Computed values

HSE06-D3(BJ)//r2SCAN+rVV10 with a CCSD(T) cluster correction predicts that the etch step (*O)3SiCl + HCl(g) + H2O(g) → (*O)2SiCl2 + *OH + H2O(g) (HCl breaking the Si-O back bond, with H2O as the proton's relay) on (101)-oriented SiO₂ in the alpha-cristobalite phase with 4.9 surface Cl atoms per nm² (computational cell spanning 1.63 nm² in the surface plane) (remark: r2SCAN+rVV10 missed its lab check on barriers) has an Ea (from the adsorbed state) of 1.70 eV, a transition state energy ETS referenced to the free reactants of 1.16 eV and an E(TS) − E(adsorbed products) of 0.13 eV.